{"formula": "a-ZrO₂/a-Al₂O₃ interface with a nearby oxygen vacancy", "case": "1.9 Å into the amorphous Al2O3 from interface 1, total charge +1, reaction: H in the O vacancy → the vacancy + H on a nearby anion", "xc": "r2SCAN + transition-state theory with a kT/h prefactor", "remark": "one path at one site in one model; the reactants have a lower arrangement; not checked against measurements", "lg(k_f/s⁻¹), ZPE-corrected, at 125 °C": -14.2, "lg(k_f/s⁻¹), ZPE-corrected, at 400 °C": -2.9}
{"formula": "a-HfO₂ slab with 6.7 surface OH per nm²", "case": "reaction O-H* + Hf(NMe2)4 → O-Hf(NMe2)3* + HNMe2 (Hf(NMe2)4 = tetrakis(dimethylamido)hafnium) at a full inhibitor layer of butanethiol (bound by BuSH + OH* → C4H9S* + H2O; 3.3 per nm²), less one molecule per cell,, 1.19 nm² cell", "xc": "ωB97M-V//r2SCAN+rVV10", "remark": "not checked against measurements; an unconfirmed saddle; one patch of a glass that a learned potential made", "TS energy relative to separated reactants [eV]": -1.31, "ΔE‡ shift of the TS level by the inhibitor (inhibited − uninhibited, best site on each) [eV]": 0.81}
{"formula": "borophosphosilicate glass with three B and two P to 14 Si (modelled as Si28B6P4O75)", "case": "reaction P-O + H2 → P-H + H-O of one molecule with one P-O bond, at one 1.56 Å bond picked as typical, with the attacked P bonded to 4 O, and the leaving O to 1 P and 1 Si at an angle of 143° to the bond", "xc": "r2SCAN on r2SCAN+rVV10 geometries", "remark": "not checked against measurements; the glass is a bond-switching model", "reactant complex energy with respect to the isolated molecule and the empty glass [eV]": 0.38}
{"formula": "vitreous AlN", "case": "one He atom", "xc": "rev-vdW-DF2 on r2SCAN+rVV10 geometries", "remark": "not checked against measurements; a learned potential made the glass", "solution energy E_sol at the lowest-energy site (gas-phase reference, negative = bound, median over 5 simulation cells) [eV]": 0.59}
{"formula": "free pair of neutral zinc and strontium atoms", "case": "lowest electronic state found, relative to the separate atoms", "xc": "scalar-relativistic MP2", "remark": "not checked against measurements", "interatomic potential at 3.5 Å [eV]": -0.001}
{"formula": "O⁻ + MoBr₃⁺ ion-pair channel of gas-phase MoOBr₃ under electron impact", "xc": "CCSD(T)//ωB97X-D3(BJ)", "remark": "not checked against measurements; some of this molecule's thresholds have a large triples correction", "thermochemical threshold at 0 K [eV]": 13.45}
{"formula": "non-crystalline Ga-Zn oxide of metal composition Ga:Zn = 5:1", "case": "Ga atom (neighbours O at 1.86, 1.88, 1.89 and 1.90 Å; nearest metal Ga at 2.95 Å; 4.06 Å from the defect) at an O vacancy (charge +1; the missing O was bonded to 3 Ga; nearest metals Ga at 1.9 Å, Ga at 2.1 Å, Ga at 2.2 Å, Zn at 2.9 Å and Ga at 3.0 Å)", "xc": "LAK on r2SCAN geometries", "remark": "a learned potential made the glass; it may ionize in a larger cell; this form is never the stable one in HSE06", "atomic s spin population ρ_s in the PAW sphere [electrons]": 0.007, "p-electron spin moment of the atom within its PAW sphere [electrons]": 0.004, "n_d↑ − n_d↓ in the atom's PAW sphere [electrons]": 0.001}
{"formula": "amorphous-phase InGaZnO₄", "case": "O atom (bonded to 1 In, 2 Ga and 1 Zn; 2.85 Å from the defect) at interstitial H (charge -1; as H on metal; nearest metals Zn at 1.6 Å, Zn at 1.7 Å, Ga at 2.5 Å, Ga at 2.8 Å and In at 3.5 Å)", "xc": "r2SCAN", "remark": "not checked against measurements; a learned potential made the glass; usually not the lowest form at this charge; includes a lasting rearrangement of the glass; without the cell's charged background, about 0.2 eV higher per unit of positive charge; with the core hole its sign may differ", "initial-state O 1s core-level binding energy shift relative to the O average in the defect-free film [eV]": 0.53, "ΔE_B(O 1s, initial state) with respect to the same site in the defect-free cell [eV]": -0.07}
{"formula": "α-quartz silicon dioxide", "sg": "P3₂21", "case": "complex formed by a phosphorus-for-silicon substitution and a silicon monovacancy, charge -3, atom: Si with 5 O at 1.63 to 1.83 Å, 1.8 Å from the defect", "xc": "PBEsol ΔSCF on r2SCAN geometries", "remark": "such values missed their lab check; an unsure alignment; the frozen core may make Si's shifts 10 to 20% too large", "Si 2p core-electron binding energy shift (ΔCEBE) relative to the pristine lattice [eV]": -2.17}
{"formula": "the gas-phase dissociation Cu(nacnac)(NH3)⁺ → Cu(NH3)⁺ + nacnac", "case": "nacnac: N,N'-dimethyl-2,4-pentanediiminato", "xc": "ωB97M-V//ωB97X-D3(BJ)", "remark": "not checked against measurements", "dissociation energy at 0 K [eV]": 3.45}
{"formula": "amorphous Al2SiO5", "case": "one Ar atom, at one cell's bottleneck, in a ring of 5 Al, 2 Si and 7 O atoms, centred 1.48 Å from the nearest atom of the undisturbed glass, closest contact Ar to O 2.46 Å", "xc": "r2SCAN on r2SCAN+rVV10 geometries", "remark": "not checked against measurements; a learned potential made the glass; bonds of the glass change; counted from a lower form of the glass", "diffusion barrier (highest point on the lowest-barrier path through the glass, relative to the lowest-energy site) [eV]": 1.92}
{"formula": "MFM capacitor of tetragonal (P4mm) BaTiO₃ (001) with its Rh-terminated RhAl(001) top and bottom electrodes shorted", "case": "17 cation planes thick, ending in BaO, CsCl-type RhAl strained to fit the film, abrupt single-domain model, planes counted from the interface that the polarization points away from", "xc": "r2SCAN+rVV10", "remark": "not checked against measurements; the electrode is strained by up to 5.7%", "average cation charge from Bader analysis in cation layer 1 [e]": 1.47, "average cation charge from Bader analysis in cation layer 2 [e]": 2.27, "average cation charge from Bader analysis in cation layer 3 [e]": 1.56, "average cation charge from Bader analysis in cation layer 4 [e]": 2.28, "average cation charge from Bader analysis in cation layer 5 [e]": 1.56, "average cation charge from Bader analysis in cation layer 6 [e]": 2.29}
{"formula": "cubic hafnium mononitride", "sg": "Fm3̄m", "case": "Ru substituting for Hf at the cation-centred (111) coherent twin boundary", "xc": "RPBE on r2SCAN geometries", "remark": "not checked against measurements; the reference site may not be converged; a lower structure may be missing", "segregation energy at the site closest to the fault plane (negative = bound) [eV]": -0.022}
{"formula": "reaction Ni(iPr-dad)2(g) + 2 SiH4(g) → NiSi2(s) + 8/3 CH3C(CH2)NH2(g) + 4/3 CH2CNH(g) + 8/3 C2H4(g) + 10/3 H2(g)", "case": "iPr-dad: 1,4-diisopropyl-1,4-diazabutadiene", "xc": "RPBE//rev-vdW-DF2", "remark": "this method missed its lab check, putting depositions too far uphill", "electronic reaction energy ΔE_r [eV]": 1.64, "reaction free energy at 200 °C with each gas at 1 bar [eV]": -4.26, "reaction free energy at 300 °C with each gas at 1 bar [eV]": -5.39, "reaction free energy at 400 °C with each gas at 1 bar [eV]": -6.53}
{"formula": "Ge (Fd-3m) with Sb on 3.12% of the Ge sites (1.4×10²¹ cm⁻³)", "case": "periodic array of neutral dopants, at the undoped r2SCAN lattice, no spin-orbit coupling, conduction band edge taken at L", "xc": "TASK on r2SCAN geometries", "remark": "not checked against measurements", "dopant-induced shift of the lowest CBM sublevel [eV]": -0.169, "fraction of conduction-band-edge spectral weight in the lowest of the split levels [%]": 25, "dopant-induced shift of the second-lowest CBM sublevel [eV]": -0.090, "unfolding weight of the second CBM sublevel in order of increasing energy [%]": 74}
{"formula": "bulk SiGe (F-43m) in which Bi substitutes for 6.25% of the Ge (N_Bi = 1.5×10²¹ cm⁻³)", "case": "ordered alloy, periodic array of neutral dopants, at the undoped r2SCAN lattice, no spin-orbit coupling", "xc": "HSE06 on r2SCAN geometries", "remark": "this method missed its lab check", "computed ΔE_g on doping (host-like band edges) [eV]": -0.149}
{"formula": "4H-carborundum", "sg": "P6₃mc", "case": "titanium-for-silicon substitution, 4H polytype, quasi-cubic (k) Si site, neutral, averaged over directions", "xc": "PBEsol (partly with r2SCAN force constants) + T-matrix and Boltzmann transport", "remark": "the same calculation in r2SCAN missed its lab check; from a small supercell, whose images affect the defect strongly", "n_defect for a 10% reduction in κ_L at 300 K [per cm³]": 6.3e+18, "n_defect for a 50% reduction in κ_L at 300 K [per cm³]": 1.2e+20}
{"formula": "gaseous InClI⁺", "case": "cation of: chloroiodoindium", "xc": "ωB97M-V//ωB97X-D3(BJ)", "ground-state multiplicity": 1}
{"formula": "amorphous TiO2", "case": "reaction Ti-O + H2O → Ti-OH + H-O of one molecule with one Ti-O bond, at one 1.77 Å bond picked as typical, with the attacked Ti bonded to 6 O, and the leaving O to 2 Ti at an angle of 155° to the bond", "xc": "r2SCAN on r2SCAN+rVV10 geometries", "remark": "barely checked against measurements; a learned potential made the glass; other bonds change too; probably about 0.2 eV too low, to judge by coupled cluster on molecules; the search is unsure in glasses with a metal; includes the molecule's move from another atom, where it may react more easily; the attacked bond doesn't fully break", "ΔE‡ relative to the molecule's lowest minimum beside the bond [eV]": 0.84}
{"formula": "Si(111) with an on-top H monolayer (one per top Si) in which Br replaces H at an areal density of 7.8 nm⁻²", "case": "recoil ejection of Br from the surface, kick along the outward normal to the Br atom, which has 1 Br-Si bond to the surface and is outermost, 1.15 nm² cell at 0 K", "xc": "r2SCAN", "remark": "this method missed its lab check on differences between elements' cohesive energies", "unrelaxed removal energy of neutral Br (all atoms fixed) [eV]": 3.43}
{"formula": "hcp-Ru/rock-salt-TaN/hcp-Ru stack with (0001) electrodes and an 11-atomic-layer, Ta-terminated TaN(111) barrier", "case": "listed from the bottom up, matched at 4:3:4 surface cells, strained by up to 0.3%, each crystal's close-packed rows turned from the last one's by 30° then 30°", "xc": "r2SCAN", "remark": "this method missed its lab check; an idealized interface", "work of adhesion between the TaN and the upper Ru [J/m^2]": 5.86}
{"formula": "single-layer GeSe with the SnS-type structure", "case": "at +1% biaxial strain, in a form with no polar shift, on the polar form's lattice", "xc": "LDA", "remark": "not checked against measurements", "total-energy difference E − E(polar) [meV per 4-atom cell]": 41.07}
{"formula": "amorphous multicomponent oxide with In, Ga and Zn cations in a mole ratio of 1:3:6", "case": "O atom (bonded to 4 Zn; 3.98 Å from the defect) at interstitial H (charge -1; as a hydroxyl; nearest metals Ga at 2.4 Å, Zn at 2.5 Å, Zn at 2.6 Å, Zn at 2.7 Å and Ga at 2.9 Å)", "xc": "r2SCAN", "remark": "not checked against measurements; a learned potential made the glass; metals trap two of the electrons, and in HSE06 such forms are almost never as stable as charge +1; includes a lasting rearrangement of the glass; without the cell's charged background, about 0.2 eV higher per unit of positive charge; with the core hole its sign may differ", "initial-state O 1s core-level binding energy shift relative to the O average in the defect-free film [eV]": -0.19, "ΔE_B(O 1s, initial state) with respect to the same site in the defect-free cell [eV]": 0.12}
{"formula": "zinc blende Al0.75Sc0.25N with Zn on 8.33% of the cation sites and Si on 8.33% of the cation sites", "case": "stress-free, one quasi-random Al28Sc12Si4Zn4N48 cell", "xc": "r2SCAN+rVV10", "remark": "not checked against measurements", "a-axis lattice constant [Å]": 4.489}